First-principles data

1. orthorhombic ordered Mg0.25Cd0.75O (Pmmm, No. 47), (001) in-plane biaxial strain of -1.5%: PET-OMat-S (machine-learned potential) energy relative to the unstrained cell 3.692 meV/atom, mean in-plane stress, positive in tension -3.143 GPa
2. rhombohedral HgZnSSe (R3m, No. 160), (0001) in-plane biaxial strain of -3%: Stillinger-Weber (force field) energy relative to the unstrained cell 13.72 meV/atom, mean in-plane stress, positive in tension -2.978 GPa